With HISS, we obtain for As(O) in beta-gallium oxide (O site surrounded by 3 Ga atoms averaging 1.91 Å away, m_tot(q = +1) = 0 μB, m_tot(q = 0) = 1 μB, q = +1 not in its ground-state configuration) (remark: a lower electronic state was found; one charge is never the lowest (negative U); one vibration describes it poorly; from an extrapolated curve; such barriers missed their lab check, and real ones can be far lower) a classical capture barrier from the configuration-coordinate curves (electron capture at charge +1) of 0.08 eV and a Marcus capture barrier (electron capture at charge +1) of 0.01 eV. Calculations on Na(Hf) in m-hafnium oxide (total magnetic moment 1 μB for q = 0 and 0 μB for q = -1, metastable configuration at q = -1) with HSE (remark: the carrier changes its orbital on the way; one vibration describes it poorly; the host also self-traps holes; from an extrapolated curve; such barriers missed their lab check, and real ones can be far lower) yield a classical capture barrier from the configuration-coordinate curves (hole capture at charge -1) of 0.00 eV. With DD-r²SCAN, we obtain for a nearest-neighbor Au(Si)–C(Si) pair in silicon-I (spin magnetic moments of 1 and 2 μB in charge states 0 and -1, respectively) (remark: the spin is unsure; such barriers missed their lab check, and real ones can be far lower) a classical capture barrier from the configuration-coordinate curves (electron capture at charge 0) of 0.47 eV, a Marcus capture barrier (electron capture at charge 0) of 0.52 eV and a Marcus capture barrier (hole capture at charge -1) of 0.52 eV. Calculations on a nearest-neighbor As(Si)–H(i) pair in low quartz (silica) (total magnetic moment 1 μB for q = +1 and 0 μB for q = 0, metastable configuration at q = 0) with HISS (remark: one charge is never the lowest (negative U); such barriers missed their lab check, and real ones can be far lower) yield a classical capture barrier from the configuration-coordinate curves (hole capture at charge 0) of 0.28 eV and a Marcus capture barrier (hole capture at charge 0) of 0.11 eV. With HISS, we obtain for Rh on Si's site in β-Si3N4 in P63/m (net spin 1 μB at charge -4 and 0 μB at charge -5) (remark: an unsure charge correction; such barriers missed their lab check, and real ones can be far lower) a classical capture barrier from the configuration-coordinate curves (electron capture at charge -4) of 0.18 eV and a Marcus capture barrier (electron capture at charge -4) of 0.16 eV. Calculations on Te on O's site in monoclinic ZrO2 in P21/c (on the O site with 4 Zr neighbours at a mean 2.21 Å, net spin 1 μB at charge +3 and 0 μB at charge +2, in a metastable form at charge +2) with DD-r²SCAN (remark: it has rearranged away from the named sites; one charge is never the lowest (negative U); the host also self-traps holes; such barriers missed their lab check, and real ones can be far lower) yield a classical capture barrier from the configuration-coordinate curves (hole capture at charge +2) of 0.87 eV and a Marcus capture barrier (hole capture at charge +2) of 0.47 eV. Calculations on an interstitial vanadium atom in zinc-blende Si0.5Ge0.5 (ordered compound, not a random alloy, M_tot(q = +1) = 2 μB, M_tot(q = 0) = 1 μB, q = +1 in a local, not global, energy minimum) with HISS (remark: a lower electronic state was found; the spin is unsure; the carrier changes its orbital on the way; from an extrapolated curve; such barriers missed their lab check, and real ones can be far lower) yield a classical capture barrier from the configuration-coordinate curves (electron capture at charge +1) of 0.00 eV. Calculations on Pt(Hf) in ordered Hf0.5Zr0.5O2 in #7 (spin magnetic moments of 0 and 1 μB in charge states 0 and -1, respectively) with HISS (remark: from an extrapolated curve; such barriers missed their lab check, and real ones can be far lower) yield a classical capture barrier from the configuration-coordinate curves (electron capture at charge 0) of 0.19 eV.